First-principles data

Formula & Symmetry & Case & Functional & Result & measured \\
\hline
(11$\bar{2}$0) WC-type molybdenum mononitride surface & - & 5.7 Å thick & rev-vdW-DF2 & γ$_{surf}$ 2.34 J/m2 & - \\
zinc-blende indium monoarsenide & F$\bar{4}$3m, #216 & Mg substitutional on In, doped with 12.5% magnesium & DFT-PBE & calculated highest occupied to lowest unoccupied eigenvalue gap 0.000 eV & - \\
HgS (mercury(II) sulfide) & P6$_{3}$mc, #186 & (10$\bar{1}$0) face, 10.8 Å thick & revTPSS & E$_{vac}$ − E$_{VBM}$ 4.98 eV & HgS (phase not stated): ionisation energy = 5.9 eV (photoelectric threshold) \\
MnAlGe (manganese aluminum germanide) & - & (001) film, thickness ≈ 12 Å, In substituted for the outermost Al & DFT-PBEsol & avg. NN distance r$_{NN}$ 2.559 Å; distance between the outermost atomic planes 11.25 Å; nearest-neighbor distance between a substituted site and the rest of the film 2.987 Å & - \\